Relaxed structures from a DFT study of interstitial Li at the 30° Shockley partial in C (Fd-3m)

They can include metastable forms and reference structures, such as a clean host or a free molecule. Learned potentials proposed many of the starting structures, and made any amorphous part.

The defect in the perfect supercell (C576Li, net moment 0.9 μB), relaxed in r2SCAN:
577
Lattice="13.0796 -12.3316 0 13.0796 12.3316 0 0 0 10.0687" pbc="T T T"
C 13.081 -10.79 0
C 14.534 -10.277 0
C 10.174 -8.733 0
C 14.532 -8.736 0
C 11.627 -8.22 0
C 15.985 -8.224 0
C 7.266 -6.679 0
C 11.626 -6.679 0
C 15.983 -6.684 0.001
C 8.719 -6.165 0
C 13.078 -6.166 0
C 17.435 -6.175 0.002
C 8.719 -4.624 0
C 13.077 -4.624 0
C 17.426 -4.633 0.007
C 5.813 -4.111 0
C 10.172 -4.111 0
C 14.529 -4.11 0.001
C 18.87 -4.143 0.038
C 5.814 -2.57 0
C 10.171 -2.57 0
C 14.525 -2.568 0.002
C 23.269 -2.569 0.006
C 2.909 -2.056 0
C 7.266 -2.056 0
C 11.624 -2.055 0
C 15.974 -2.051 0.005
C 20.369 -2.024 0.037
C 2.908 -0.514 0
C 7.267 -0.515 0
C 11.624 -0.514 0
C 15.978 -0.508 0.002
C 20.349 -0.499 0.007
C 24.711 -0.512 0.001
C 0.004 0.001 0.001
C 4.361 -0.001 0
C 8.72 -0.002 0
C 13.076 0.001 0
C 17.431 0.009 0.005
C 21.807 0.007 0.002
C 4.36 1.539 0
C 8.72 1.538 0
C 13.078 1.542 0
C 17.435 1.548 0.002
C 21.802 1.546 0.001
C 5.814 2.051 0
C 10.174 2.053 0
C 14.531 2.057 0
C 18.891 2.058 0.001
C 23.255 2.058 0
C 5.814 3.591 0.001
C 10.175 3.593 0.001
C 14.532 3.598 0
C 18.892 3.599 0
C 7.27 4.1 0.003
C 11.628 4.109 0
C 15.986 4.112 0
C 20.346 4.112 0
C 7.272 5.636 0.007
C 11.629 5.65 0.001
C 15.986 5.653 0
C 8.726 6.155 0.003
C 13.082 6.165 0
C 17.44 6.167 0
C 8.733 7.698 0.007
C 13.084 7.707 0.001
C 17.44 7.708 0
C 10.186 8.219 0.003
C 14.536 8.221 0
C 14.536 9.762 0
C 11.638 10.277 0.003
C 18.845 -2.537 0.069
C 12.354 -10.276 1.259
C 12.353 -8.735 1.259
C 16.712 -8.737 1.259
C 9.446 -8.22 1.259
C 13.806 -8.222 1.258
C 9.446 -6.679 1.259
C 13.804 -6.68 1.258
C 18.164 -6.685 1.26
C 6.54 -6.165 1.259
C 10.899 -6.166 1.258
C 15.257 -6.168 1.259
C 6.54 -4.624 1.258
C 10.898 -4.625 1.258
C 15.253 -4.625 1.26
C 19.62 -4.634 1.27
C 7.993 -4.111 1.258
C 12.35 -4.111 1.258
C 16.704 -4.111 1.263
C 21.075 -4.113 1.258
C 3.635 -2.569 1.259
C 7.993 -2.57 1.258
C 12.349 -2.569 1.258
C 16.696 -2.567 1.266
C 21.082 -2.566 1.27
C 5.088 -2.056 1.258
C 9.445 -2.056 1.258
C 13.8 -2.054 1.259
C 22.535 -2.053 1.263
C 18.145 -2.041 1.286
C 0.73 -0.514 1.259
C 5.087 -0.515 1.258
C 9.446 -0.515 1.258
C 13.802 -0.513 1.259
C 18.159 -0.5 1.266
C 22.531 -0.511 1.26
C 2.182 0 1.259
C 6.54 -0.002 1.258
C 10.898 -0.001 1.258
C 15.254 0.003 1.259
C 19.617 0.009 1.264
C 23.983 0.002 1.26
C 2.181 1.541 1.259
C 6.54 1.538 1.259
C 10.899 1.54 1.258
C 15.257 1.545 1.259
C 19.618 1.547 1.26
C 23.981 1.543 1.259
C 3.634 2.053 1.259
C 7.994 2.051 1.259
C 12.352 2.055 1.258
C 16.709 2.06 1.259
C 21.073 2.059 1.259
C 7.995 3.59 1.26
C 12.354 3.596 1.258
C 16.711 3.6 1.259
C 21.073 3.599 1.259
C 5.087 4.106 1.259
C 9.449 4.106 1.259
C 13.806 4.111 1.258
C 18.165 4.113 1.259
C 9.45 5.646 1.26
C 13.808 5.652 1.258
C 18.166 5.653 1.259
C 6.541 6.156 1.262
C 10.904 6.163 1.259
C 15.26 6.167 1.259
C 10.907 7.705 1.26
C 15.262 7.707 1.259
C 12.358 8.22 1.26
C 16.714 8.221 1.259
C 12.36 9.762 1.26
C 13.811 10.277 1.26
C 13.081 -10.79 2.517
C 14.534 -10.277 2.517
C 10.173 -8.734 2.517
C 14.533 -8.736 2.517
C 11.626 -8.221 2.517
C 15.986 -8.223 2.517
C 7.266 -6.678 2.517
C 11.625 -6.68 2.517
C 15.985 -6.681 2.517
C 8.719 -6.165 2.517
C 13.078 -6.166 2.517
C 17.437 -6.168 2.518
C 8.719 -4.624 2.517
C 13.076 -4.625 2.517
C 17.436 -4.626 2.52
C 5.814 -4.111 2.517
C 10.171 -4.111 2.517
C 14.527 -4.11 2.518
C 18.888 -4.112 2.523
C 5.814 -2.57 2.517
C 10.171 -2.57 2.517
C 14.525 -2.568 2.519
C 18.89 -2.567 2.527
C 23.259 -2.569 2.52
C 2.909 -2.055 2.517
C 7.266 -2.056 2.517
C 11.623 -2.055 2.517
C 15.974 -2.053 2.521
C 20.346 -2.051 2.523
C 2.909 -0.514 2.517
C 7.267 -0.516 2.517
C 11.624 -0.515 2.517
C 15.98 -0.51 2.519
C 20.346 -0.51 2.52
C 24.709 -0.513 2.518
C 0.003 0 2.518
C 4.361 -0.001 2.517
C 8.719 -0.002 2.517
C 13.075 0.001 2.517
C 17.433 0.009 2.521
C 21.801 0.003 2.519
C 4.361 1.54 2.517
C 8.721 1.538 2.517
C 13.078 1.542 2.517
C 17.436 1.548 2.519
C 21.8 1.544 2.518
C 5.814 2.053 2.517
C 10.173 2.053 2.517
C 14.53 2.058 2.517
C 18.891 2.06 2.519
C 23.254 2.057 2.518
C 5.814 3.593 2.518
C 10.175 3.594 2.518
C 14.532 3.598 2.517
C 18.892 3.6 2.518
C 7.267 4.106 2.518
C 11.627 4.11 2.517
C 15.985 4.113 2.518
C 20.346 4.112 2.518
C 7.269 5.646 2.519
C 11.629 5.65 2.518
C 15.986 5.654 2.517
C 8.721 6.163 2.517
C 13.082 6.166 2.518
C 17.44 6.167 2.517
C 8.723 7.705 2.518
C 13.083 7.707 2.518
C 17.441 7.708 2.517
C 10.177 8.221 2.518
C 14.536 8.221 2.518
C 14.537 9.762 2.518
C 11.632 10.277 2.519
C 12.354 -10.276 3.776
C 12.353 -8.735 3.776
C 16.713 -8.737 3.776
C 9.446 -8.22 3.776
C 13.806 -8.222 3.776
C 9.446 -6.679 3.776
C 13.804 -6.68 3.776
C 18.165 -6.682 3.776
C 6.54 -6.165 3.776
C 10.899 -6.166 3.776
C 15.257 -6.167 3.776
C 6.54 -4.624 3.776
C 10.897 -4.625 3.776
C 15.254 -4.625 3.776
C 19.619 -4.626 3.776
C 7.993 -4.111 3.776
C 12.349 -4.111 3.776
C 16.708 -4.111 3.776
C 21.074 -4.112 3.776
C 3.635 -2.569 3.776
C 7.993 -2.57 3.776
C 12.348 -2.569 3.776
C 16.705 -2.568 3.776
C 21.074 -2.568 3.776
C 5.088 -2.056 3.776
C 9.445 -2.057 3.776
C 13.799 -2.055 3.776
C 18.162 -2.052 3.776
C 22.53 -2.054 3.776
C 0.73 -0.514 3.776
C 5.088 -0.515 3.776
C 9.445 -0.516 3.776
C 13.801 -0.512 3.776
C 18.162 -0.507 3.776
C 22.528 -0.512 3.776
C 2.182 0 3.776
C 6.54 -0.002 3.776
C 10.898 -0.001 3.776
C 15.255 0.003 3.776
C 19.618 0.005 3.776
C 23.982 0.001 3.776
C 2.181 1.541 3.776
C 6.54 1.539 3.776
C 10.899 1.54 3.776
C 15.256 1.545 3.776
C 19.618 1.546 3.776
C 23.981 1.543 3.776
C 3.634 2.054 3.776
C 7.994 2.051 3.776
C 12.352 2.055 3.775
C 16.71 2.061 3.776
C 21.073 2.058 3.776
C 7.994 3.593 3.776
C 12.353 3.597 3.776
C 16.711 3.601 3.776
C 21.072 3.599 3.776
C 5.087 4.107 3.776
C 9.448 4.108 3.776
C 13.806 4.111 3.776
C 18.165 4.114 3.776
C 9.448 5.65 3.776
C 13.807 5.652 3.776
C 18.166 5.654 3.776
C 6.54 6.162 3.776
C 10.902 6.164 3.776
C 15.261 6.167 3.776
C 10.903 7.706 3.776
C 15.262 7.708 3.776
C 12.357 8.221 3.776
C 16.715 8.221 3.776
C 12.357 9.763 3.776
C 13.81 10.276 3.776
C 13.081 -10.79 5.034
C 14.534 -10.277 5.034
C 10.173 -8.734 5.034
C 14.533 -8.736 5.034
C 11.626 -8.221 5.034
C 15.986 -8.223 5.034
C 7.266 -6.679 5.034
C 11.625 -6.68 5.034
C 15.985 -6.681 5.033
C 8.719 -6.165 5.034
C 13.078 -6.166 5.034
C 17.438 -6.168 5.032
C 8.719 -4.625 5.034
C 13.076 -4.625 5.034
C 17.436 -4.626 5.031
C 5.814 -4.111 5.034
C 10.171 -4.111 5.034
C 14.527 -4.111 5.032
C 18.889 -4.111 5.028
C 5.814 -2.57 5.034
C 10.171 -2.57 5.034
C 14.525 -2.568 5.032
C 18.89 -2.567 5.024
C 23.259 -2.569 5.032
C 2.909 -2.055 5.034
C 7.266 -2.056 5.034
C 11.623 -2.056 5.034
C 15.975 -2.052 5.03
C 20.346 -2.051 5.028
C 2.909 -0.514 5.034
C 7.267 -0.516 5.034
C 11.624 -0.514 5.034
C 15.98 -0.51 5.032
C 20.346 -0.51 5.031
C 24.71 -0.513 5.034
C 0.003 0 5.034
C 4.361 -0.001 5.034
C 8.72 -0.002 5.034
C 13.076 0.001 5.033
C 17.433 0.01 5.03
C 21.801 0.003 5.033
C 4.361 1.54 5.034
C 8.721 1.538 5.033
C 13.078 1.542 5.034
C 17.436 1.548 5.032
C 21.8 1.544 5.034
C 5.814 2.052 5.034
C 10.173 2.053 5.033
C 14.53 2.058 5.034
C 18.891 2.061 5.033
C 23.253 2.057 5.034
C 5.814 3.593 5.033
C 10.175 3.594 5.033
C 14.532 3.598 5.034
C 18.892 3.6 5.034
C 7.268 4.105 5.032
C 11.627 4.11 5.034
C 15.985 4.114 5.034
C 20.346 4.112 5.034
C 7.269 5.647 5.032
C 11.629 5.651 5.034
C 15.987 5.653 5.035
C 8.721 6.163 5.033
C 13.082 6.166 5.034
C 17.439 6.167 5.035
C 8.723 7.705 5.033
C 13.083 7.707 5.034
C 17.441 7.708 5.034
C 10.177 8.221 5.034
C 14.536 8.221 5.034
C 14.537 9.762 5.034
C 11.632 10.277 5.033
C 12.355 -10.276 6.293
C 12.353 -8.735 6.293
C 16.712 -8.737 6.292
C 9.447 -8.22 6.293
C 13.806 -8.222 6.292
C 9.446 -6.679 6.293
C 13.805 -6.68 6.292
C 18.165 -6.685 6.291
C 6.54 -6.165 6.293
C 10.899 -6.166 6.293
C 15.257 -6.167 6.292
C 6.54 -4.624 6.293
C 10.898 -4.625 6.293
C 15.253 -4.625 6.291
C 19.62 -4.634 6.281
C 7.993 -4.111 6.293
C 12.35 -4.111 6.293
C 16.704 -4.111 6.287
C 21.076 -4.112 6.293
C 3.635 -2.569 6.293
C 7.993 -2.57 6.293
C 12.349 -2.569 6.292
C 16.697 -2.567 6.285
C 21.082 -2.566 6.281
C 5.088 -2.056 6.293
C 9.445 -2.056 6.293
C 13.8 -2.054 6.292
C 22.536 -2.053 6.288
C 18.146 -2.041 6.266
C 0.73 -0.514 6.292
C 5.087 -0.515 6.293
C 9.446 -0.515 6.293
C 13.802 -0.513 6.292
C 18.159 -0.499 6.286
C 22.531 -0.51 6.291
C 2.182 0 6.293
C 6.54 -0.002 6.293
C 10.898 -0.001 6.292
C 15.254 0.003 6.292
C 19.617 0.009 6.288
C 23.983 0.002 6.292
C 2.181 1.541 6.293
C 6.541 1.538 6.292
C 10.899 1.54 6.292
C 15.256 1.545 6.292
C 19.618 1.548 6.291
C 23.981 1.543 6.292
C 3.634 2.053 6.292
C 7.994 2.051 6.292
C 12.352 2.055 6.293
C 16.709 2.06 6.292
C 21.073 2.058 6.292
C 7.995 3.59 6.291
C 12.353 3.596 6.293
C 16.711 3.6 6.293
C 21.073 3.599 6.293
C 5.086 4.106 6.292
C 9.449 4.106 6.292
C 13.806 4.111 6.293
C 18.165 4.113 6.293
C 9.451 5.646 6.291
C 13.808 5.652 6.293
C 18.166 5.654 6.293
C 6.541 6.156 6.289
C 10.904 6.163 6.293
C 15.26 6.167 6.293
C 10.907 7.706 6.291
C 15.261 7.708 6.293
C 12.358 8.22 6.292
C 16.714 8.221 6.293
C 12.36 9.763 6.291
C 13.811 10.276 6.292
C 17.436 -6.175 7.549
C 17.426 -4.632 7.544
C 18.871 -4.142 7.514
C 14.525 -2.567 7.549
C 23.27 -2.569 7.545
C 18.846 -2.535 7.483
C 15.974 -2.051 7.547
C 20.37 -2.024 7.513
C 15.978 -0.508 7.549
C 20.35 -0.498 7.544
C 24.711 -0.512 7.55
C 17.432 0.01 7.547
C 21.807 0.007 7.549
C 17.435 1.548 7.55
C 7.27 4.1 7.548
C 7.272 5.637 7.545
C 8.727 6.155 7.548
C 8.734 7.698 7.544
C 10.186 8.219 7.548
C 11.638 10.277 7.548
C 13.081 -10.79 7.551
C 14.534 -10.277 7.551
C 10.174 -8.733 7.551
C 14.532 -8.736 7.551
C 11.627 -8.22 7.551
C 15.985 -8.224 7.551
C 7.266 -6.679 7.551
C 11.625 -6.679 7.551
C 15.983 -6.684 7.551
C 8.719 -6.165 7.551
C 13.078 -6.166 7.551
C 8.719 -4.624 7.551
C 13.077 -4.624 7.551
C 5.813 -4.111 7.551
C 10.172 -4.111 7.551
C 14.53 -4.111 7.55
C 5.814 -2.57 7.551
C 10.171 -2.57 7.551
C 2.909 -2.056 7.551
C 7.266 -2.056 7.551
C 11.624 -2.056 7.551
C 2.908 -0.515 7.551
C 7.266 -0.515 7.551
C 11.624 -0.514 7.551
C 0.004 0.001 7.551
C 4.361 -0.002 7.551
C 8.72 -0.002 7.551
C 13.077 0.001 7.551
C 4.36 1.539 7.551
C 8.72 1.539 7.551
C 13.078 1.542 7.551
C 21.802 1.546 7.551
C 5.814 2.051 7.551
C 10.174 2.053 7.551
C 14.531 2.057 7.551
C 18.891 2.058 7.55
C 23.255 2.058 7.551
C 5.813 3.591 7.55
C 10.175 3.594 7.551
C 14.532 3.598 7.551
C 18.892 3.599 7.551
C 11.628 4.109 7.551
C 15.985 4.112 7.551
C 20.346 4.112 7.551
C 11.629 5.651 7.551
C 15.986 5.653 7.551
C 13.082 6.165 7.551
C 17.44 6.167 7.551
C 13.084 7.707 7.551
C 17.44 7.708 7.551
C 14.536 8.221 7.551
C 14.536 9.762 7.551
C 12.355 -10.275 8.81
C 12.354 -8.734 8.81
C 16.711 -8.739 8.81
C 9.446 -8.22 8.81
C 13.806 -8.221 8.81
C 9.446 -6.679 8.81
C 13.805 -6.68 8.81
C 18.16 -6.693 8.81
C 6.54 -6.165 8.81
C 10.899 -6.166 8.81
C 15.258 -6.167 8.809
C 19.626 -4.714 8.811
C 6.54 -4.624 8.81
C 10.898 -4.625 8.81
C 15.256 -4.625 8.809
C 7.993 -4.111 8.81
C 12.351 -4.11 8.81
C 16.709 -4.109 8.81
C 21.118 -4.143 8.81
Li 19.619 -3.082 8.81
C 3.635 -2.569 8.81
C 7.993 -2.57 8.81
C 12.35 -2.569 8.809
C 16.694 -2.566 8.81
C 21.16 -2.545 8.809
C 5.087 -2.056 8.81
C 9.445 -2.056 8.81
C 13.801 -2.053 8.809
C 18.118 -2.022 8.81
C 22.563 -2.044 8.81
C 0.729 -0.514 8.81
C 5.087 -0.515 8.81
C 9.446 -0.515 8.809
C 13.803 -0.513 8.81
C 18.157 -0.498 8.81
C 22.537 -0.504 8.81
C 2.181 -0.001 8.81
C 6.54 -0.002 8.81
C 10.898 -0.001 8.809
C 15.254 0.004 8.81
C 19.616 0.003 8.81
C 23.986 0.005 8.81
C 2.18 1.54 8.81
C 6.541 1.539 8.81
C 10.9 1.54 8.81
C 15.257 1.544 8.81
C 19.618 1.545 8.81
C 23.983 1.545 8.81
C 3.633 2.052 8.81
C 7.994 2.051 8.81
C 12.352 2.055 8.81
C 16.709 2.059 8.81
C 21.073 2.058 8.81
C 7.996 3.591 8.81
C 12.354 3.596 8.81
C 16.712 3.599 8.81
C 21.072 3.598 8.81
C 5.084 4.102 8.81
C 9.449 4.106 8.81
C 13.806 4.111 8.81
C 18.165 4.112 8.81
C 9.452 5.645 8.81
C 13.808 5.652 8.81
C 18.166 5.653 8.81
C 6.542 6.127 8.81
C 10.904 6.163 8.81
C 15.26 6.167 8.81
C 10.909 7.704 8.81
C 15.261 7.707 8.81
C 12.358 8.22 8.81
C 16.714 8.221 8.81
C 12.36 9.762 8.81
C 13.81 10.276 8.81
